Computed values

Within Meep, on r2SCAN with the gap of HSE06, 6H-strontium manganese trioxide [P6₃/mmc, No. 194] (gap: HSE06) is found to have a mask's best-focus shift between two pitches of 6.9 nm and a dense-line contrast of the mask of 99.9 %.

Within Meep, on r2SCAN, Ba3CaPd [Cm] (gap: HSE06) is found to have a mask's best-focus shift between two pitches of 21.1 nm and a dense-line contrast of the mask of 96.9 %.

Within an index that was given by hand, CaGdPd₂As₂ [P6₃/mmc, No. 194] (gap: HSE06) (remark: with an index that was given by hand) is found to have a mask's best-focus shift between two pitches of 10.2 nm, a thickness needed to block 193 nm light to OD 3 of 70 nm, a dense-line contrast of the mask of 95.0 % and an optical constant n of the film at a wavelength of 193 nm of 1.25.

La4IrO7 [C2/m] (gap: HSE06) was studied in an index that was given by hand (remark: with an index that was given by hand), where its mask's best-focus shift between two pitches equals 11.3 nm, its thickness needed to block 193 nm light to OD 3 equals 93 nm, its dense-line contrast of the mask equals 100 %, its optical constant n of the film at a wavelength of 193 nm equals 3.65 and its thin-film extinction coefficient (k) at λ = 193 nm equals 1.05.

Within Meep, on r2SCAN+rVV10 with the gap of HSE06, La3O3Se [R-3] (gap: HSE06) is found to have a mask's best-focus shift between two pitches of 11.5 nm and a dense-line contrast of the mask of 100 %.

Sc₄SnS₂ [Cmcm, No. 63] (gap: HSE06) was studied in Meep, on r2SCAN, where its mask's best-focus shift between two pitches equals 7.8 nm and its dense-line contrast of the mask equals 95.5 %.

LaRhGa₂ [Cmmm, No. 65] (gap: HSE06) was studied in Meep, on PBEsol, where its mask's best-focus shift between two pitches equals 8.7 nm and its dense-line contrast of the mask equals 93.7 %.

Sb₄Te₃ [R3̄m, No. 166] (gap: HSE06) was studied in Meep, on r2SCAN+rVV10, where its mask's best-focus shift between two pitches equals 11.0 nm and its dense-line contrast of the mask equals 95.4 %.

YScS₂ [R3̄m, No. 166] (gap: HSE06) was studied in Meep, on PBEsol, where its mask's best-focus shift between two pitches equals 5.4 nm and its dense-line contrast of the mask equals 97.6 %.

Within Meep, on r2SCAN, Sr2Cu3O4Cl2 [I4/mmm] (gap: own) is found to have a mask's best-focus shift between two pitches of 16.5 nm and a dense-line contrast of the mask of 99.9 %.

Sc₄ZnS₂ [Cmcm, No. 63] (gap: HSE06) was studied in an index that was given by hand (remark: with an index that was given by hand), where its mask's best-focus shift between two pitches equals 13.4 nm, its thickness needed to block 193 nm light to OD 3 equals 73 nm, its dense-line contrast of the mask equals 94.7 %, its optical constant n of the film at a wavelength of 193 nm equals 1.02 and its thin-film extinction coefficient (k) at λ = 193 nm equals 1.54.

Within an index that was given by hand, AgAsSe [Pnma, No. 62] (gap: HSE06) (remark: with an index that was given by hand) is found to have a mask's best-focus shift between two pitches of 11.5 nm, a thickness needed to block 193 nm light to OD 3 of 72 nm, a dense-line contrast of the mask of 94.8 %, an optical constant n of the film at a wavelength of 193 nm of 1.15 and a thin-film extinction coefficient (k) at λ = 193 nm of 1.55.

Ti3GaO [Pm-3m] (gap: HSE06) was studied in Meep, on PBEsol, where its mask's best-focus shift between two pitches equals 15.9 nm and its dense-line contrast of the mask equals 92.2 %.

LaNi5In [P63/mmc] (gap: HSE06) was studied in an index that was given by hand (remark: with an index that was given by hand), where its mask's best-focus shift between two pitches equals 5.8 nm, its thickness needed to block 193 nm light to OD 3 equals 56 nm, its dense-line contrast of the mask equals 96.9 %, its optical constant n of the film at a wavelength of 193 nm equals 2.00 and its thin-film extinction coefficient (k) at λ = 193 nm equals 1.90.

SnIrTe [P21/c] (gap: HSE06) was studied in Meep, on r2SCAN+rVV10 with the gap of HSE06, where its mask's best-focus shift between two pitches equals 8.9 nm and its dense-line contrast of the mask equals 92.6 %.

Tb₄IrAg [F4̄3m, No. 216] (gap: HSE06) was studied in an index that was given by hand (remark: with an index that was given by hand), where its mask's best-focus shift between two pitches equals 14.9 nm, its thickness needed to block 193 nm light to OD 3 equals 96 nm, its dense-line contrast of the mask equals 95.7 %, its optical constant n of the film at a wavelength of 193 nm equals 0.94 and its thin-film extinction coefficient (k) at λ = 193 nm equals 1.17.